GAM predicts that CdHg$_{2}$S$_{2}$Se (Cmc2$_{1}$) has a volume of 29 A^3/atom.